First-principles data

SrCaGe2N4 (space group No. 82)
functional: r2SCAN meta-GGA
basal-plane hole effective mass: 2.6 m0
hole mass parallel to the c-axis: 0.57 m0

h-tungsten(VI) oxide (space group No. 191)
functional: r2SCAN meta-GGA
basal-plane hole effective mass: 3.2 m0
hole mass parallel to the c-axis: 1.2 m0

C6H6AgLiN4 (space group No. 14)
functional: r2SCAN+rVV10
hole mass parallel to the c-axis: 0.85 m0
m_h* (⊥ bc plane): 45 m0

BaPb2Te3 (space group Immm)
functional: r2SCAN+rVV10
a-axis hole effective mass: 0.20 m0
hole mass parallel to the c-axis: 0.37 m0
effective mass of holes in the b direction: 0.77 m0

KCaScCl6 (space group No. 163)
functional: r2SCAN+rVV10
basal-plane hole effective mass: 20 m0
hole mass parallel to the c-axis: 3.2 m0

CaPaWO6 (space group No. 163)
functional: r2SCAN meta-GGA
basal-plane hole effective mass: 7.4 m0

CsInSnCl6 (space group No. 149)
functional: r2SCAN+rVV10
basal-plane hole effective mass: 18 m0
hole mass parallel to the c-axis: 46 m0

HoAlTeO6 (space group No. 163)
functional: r2SCAN meta-GGA
basal-plane hole effective mass: 5.1 m0
hole mass parallel to the c-axis: 2.5 m0

Tl2WBr6 (space group No. 87)
functional: r2SCAN+U+rVV10
basal-plane hole effective mass: 2.4 m0
hole mass parallel to the c-axis: 1.4 m0

C2H3O3PPb (space group No. 148)
functional: r2SCAN+rVV10
basal-plane hole effective mass: 5.3 m0
hole mass parallel to the c-axis: 1.9 m0

Sr3Sc4O9 (space group No. 146)
functional: r2SCAN meta-GGA
basal-plane hole effective mass: 4.9 m0
hole mass parallel to the c-axis: 12 m0

Ba3MnTi2O9 (space group No. 164)
functional: r2SCAN+U
basal-plane hole effective mass: 2.1 m0
hole mass parallel to the c-axis: 2.2 m0

BiFeO4 (space group No. 65)
functional: r2SCAN+U
a-axis hole effective mass: 0.96 m0
hole mass parallel to the c-axis: 1.9 m0
effective mass of holes in the b direction: 3.2 m0

FrAmBr6 (space group R-3m)
functional: r2SCAN+rVV10
basal-plane hole effective mass: 1.2 m0
hole mass parallel to the c-axis: 7.0 m0

Cs3Sc(AsO4)2 (space group No. 164)
functional: r2SCAN meta-GGA
basal-plane hole effective mass: 6.1 m0
hole mass parallel to the c-axis: 3.2 m0

BiCrO3 (space group Pnma)
functional: r2SCAN+U
hole mass parallel to the c-axis: 0.95 m0
effective mass of holes in the b direction: 1.5 m0
a-axis hole effective mass: 1.7 m0

Cs2LiYBr6 (CLYB) (space group No. 166)
functional: r2SCAN+rVV10
basal-plane hole effective mass: 2.2 m0
hole mass parallel to the c-axis: 5.5 m0

CeAg3F7 (space group No. 8)
functional: r2SCAN meta-GGA
hole mass parallel to the c-axis: 5.9 m0
effective mass of holes in the b direction: 12 m0

Tl2Ag2HfTe4 (space group No. 12)
functional: r2SCAN+rVV10
effective mass of holes in the b direction: 0.25 m0
a-axis hole effective mass: 1.2 m0
out-of-plane hole effective mass (⊥ ab): 4.6 m0

Fe2Cr(PO4)3 (space group No. 167)
functional: r2SCAN+U
basal-plane hole effective mass: 7.2 m0
hole mass parallel to the c-axis: 6.5 m0

TiV3O9 (space group Cc)
functional: r2SCAN+U
effective mass of holes in the b direction: 5.0 m0
hole effective mass at 14 degrees from the crystallographic a direction: 6.7 m0
hole effective mass at 14° from the normal to the ab plane: 7.8 m0

Mg2NbBO6 (space group No. 62)
functional: r2SCAN meta-GGA
effective mass of holes in the b direction: 3.1 m0
hole mass parallel to the c-axis: 4.6 m0
a-axis hole effective mass: 5.7 m0

MgV5O12 (space group No. 1)
functional: r2SCAN+U
effective mass of holes in a direction inclined at 15° to [1−11]: 5.0 m0
effective mass of holes at 18° to the ac-plane normal: 5.7 m0
effective mass of holes in a direction inclined at 18° to [10−1]: 14 m0

clinopyroxene zinc metasilicate (space group No. 15)
functional: r2SCAN meta-GGA
effective mass of holes at 8° to the c-axis: 3.1 m0
effective mass of holes in the b direction: 3.7 m0
m_h* (8° from a*): 7.4 m0